{"compound": "BaGdAuSe3", "space_group": "Cmcm", "system": "point defect Va_Au^{0}, periodic cell with 36 atoms", "method": "r2SCAN meta-GGA", "remark": "doubtful", "net spin moment of the cell [μB]": 41.48, "largest spin moment on one atom [μB]": 7.014}